formula & symmetry & system & theory & remark & result \\
\hline
LiCaSb & P4/nmm, No. 129 & bismuth at the antimony position (Bi_{Sb}), under +1% of biaxial strain in the (001) plane (on the ordered crystal's own axes), 1 in 8 & DFT (PBEsol) & - & unit-cell edge length a 4.525 Å; c-axis lattice parameter 7.237 Å; average distance from the dopant site to its 9 nearest neighbors 3.086 Å; atomic volume change ΔΩ/Ω_0 0.488 % \\
β-Co & - & (001) facet, 3.5 Å film & DFT (PBEsol) & - & N(E) within ~0.2 eV of E_F 1.256 states/eV per atom; spin polarization around the Fermi energy -73.66 %; largest on-site spin moment 1.772 Bohr magnetons \\
CaF2-type NiSi2 & - & (111) facet, 15.7 Å film & LDA (VWN) & doubtful: it includes the strain energy of another functional's geometry & surface energy per unit area 1.30 J m-2 \\
tetragonal LiInO2 & - & zinc at the lithium position (Zn_{Li}), 1 in 8 & optB88-vdW & doubtful: it includes the strain energy of another functional's geometry & substitution energy E_sub 2.09 eV \\